{"compound": "YZnSn", "space_group": "Imma", "system": "on the lattice of YZnPb", "method": "GGA-PBEsol", "DOS within ~0.2 eV of E_F [states/eV per atom]": 0.700}
{"compound": "niobium stannide", "space_group": "Pm-3m", "system": "at 1.5 GPa", "method": "DFT-LDA", "DOS within ~0.2 eV of E_F [states/eV per atom]": 1.018, "mean magnitude of the group velocity on the Fermi surface [10⁵ m/s]": 3.067}
{"compound": "Ge3 Pb1 Si2", "space_group": "P3m1", "system": "(0001) plane strained biaxially by +2.25%, remaining dimensions unchanged", "method": "GGA-PBEsol", "DOS within ~0.2 eV of E_F [states/eV per atom]": 0.143}
{"compound": "Au1 Li3", "space_group": "Pm-3m", "method": "GGA-PBEsol", "DOS within ~0.2 eV of E_F [states/eV per atom]": 0.326, "VRH shear modulus G [GPa]": 17.02, "Young's modulus (Voigt–Reuss–Hill average) [GPa]": 44.20, "c11 [GPa]": 50.09, "c12 [GPa]": 29.81, "c44 [GPa]": 24.08}
{"compound": "BaAl2SnO6", "space_group": "P4/mmm", "method": "vdW-DF-C09", "DOS within ~0.2 eV of E_F [states/eV per atom]": 0.287}
{"compound": "Pb1 Se2 Zn1", "space_group": "R-3m", "system": "biaxially strained by -3.6% in the (0001) plane", "method": "GGA-PBEsol", "remark": "doubtful", "DOS within ~0.2 eV of E_F [states/eV per atom]": 0.083}
{"compound": "Br3 Cu1 P1 Rb4", "space_group": "P-6m2", "system": "at 2 GPa", "method": "GGA-PBEsol", "DOS within ~0.2 eV of E_F [states/eV per atom]": 0.224, "spin polarisation of the electronic states near the Fermi level [%]": 8.37, "largest on-site spin moment [μB]": 0.049}
{"compound": "Si1 Sn1", "space_group": "P-3m1", "method": "revPBE", "remark": "doubtful", "DOS within ~0.2 eV of E_F [states/eV per atom]": 0.278}